{"compound": "Cr3CN", "space_group": "Cmcm", "method": "DFT (r2SCAN)", "average volume per atom [Å3/atom]": 9.2}
{"compound": "TlCr(SeO4)2", "space_group": "P-3", "method": "r²SCAN+rVV10", "crystal density [g cm⁻³]": 5.19, "decomposition energy (negative if stable) [meV per atom]": 5, "cohesive energy per atom [eV per atom]": 4.01}
{"compound": "POI3", "space_group": "P21/m", "method": "hybrid DFT (HSE06)", "calculated direct gap Eg^dir [eV]": 2.65}
{"compound": "cubic LaAlO3", "space_group": "Pm-3m", "method": "DFT (r2SCAN)", "r2SCAN electronic dielectric constant": 4.45, "observed": "LaAlO3 (phase not stated): electronic permittivity 4"}
{"compound": "ZrOS", "space_group": "P3m1", "method": "hybrid DFT (HSE06)", "calculated energy gap [eV]": 2.56}
{"compound": "P4S5I2", "space_group": "P1", "method": "DFT (r2SCAN)", "magnetic moment per atom [μB per atom]": 0.00}
{"compound": "BeIn2S4", "space_group": "Fd-3m", "method": "DFT (PBE)", "crystal density [g cm⁻³]": 4.30, "decomposition energy (negative if stable) [meV per atom]": 105, "cohesive energy per atom [eV per atom]": 3.54}
{"compound": "Na2CaTiO4", "space_group": "P2_1/m", "method": "r²SCAN+U", "average volume per atom [Å3/atom]": 16.3}